According to r2SCAN with HSE06 band edges, a H(i) center in orthorhombic KSc2F7 in Cmmm (in the growth that favours it most) has a formation energy with Fermi level in mid gap of 0.56 eV.
At the DFT (r2SCAN) level, interstitial C next to interstitial H in C in Fd-3m shows a transition level above valence band (+1/0) of 0.58 eV and a transition level above valence band (0/-1) of 3.70 eV.
According to r2SCAN+rVV10 with HSE06 band edges, a V(Se) center in orthorhombic Ag3NbSe2S2 in Cmm2 has a unpaired electrons (charge 0) of 0.00 and a unpaired electrons (charge -1) of 1.
According to r2SCAN+rVV10, tetragonal Sr2Rh2GeSi in P4mm has an exfoliation energy of 54.4 meV/Å², an exfoliation energy of 152 meV/atom, a layer states at Fermi level of 0.85 per eV per atom, a layer step in vacuum level of 0.06 eV and a layer thickness between outermost nuclei of 5.24 Å.
According to RPA+ on HSE06's orbitals, B migration by the interstitial mechanism in HfSiO4 (zircon-type, charge -1) (remark: this method missed its lab check) has a migration barrier (along [0 1 0]) of 1.27 eV.
According to DFT (r2SCAN), the (100) surface of monoclinic Na2NbO2(AsO4) in C2/c (top layer a half-occupied layer of Na, then O) has a calculated gap at face of 3.83 eV.
According to DFT (r2SCAN), an isolated Si solute atom in cubic AlTi3N4 in Pm-3m (remark: it replaces Ti; with a chemical potential of -2.86 eV for the replaced atom) has a heat of solution from its element of 0.51 eV.
According to hybrid DFT (HSE06), the (010) surface of metavariscite (AlPO4·2H2O) (top layer H, then O and OH, from the bulk band edges) has an electron affinity of 1.1 eV.
According to r2SCAN with HSE06 band edges, Zr on Y's site in YF3 in P-3c1 has an emission width at 300 K (hole capture at charge 0) of 0.82 eV.
At the r2SCAN+rVV10 with HSE06 band edges level, F on S's site in PtS2 in R-3m shows a unpaired electrons (charge +1) of 0.00 and a unpaired electrons (charge 0) of 1.
According to DFT (r2SCAN), the (112) surface of Ag2BeSiS4 in I-4 (ending in half a plane of S over Ag2BeSi, from the bulk band edges) has an ionization energy of 6.0 eV.
At the hybrid DFT (HSE06) level, the (100) surface of tetragonal germanium in P43212 (top layer Ge, then Ge, Ge and Ge, from the bulk band edges) shows an electron affinity of 4.0 eV. When Ge (Fd-3m) is measured, the electron affinity is 4.3 eV.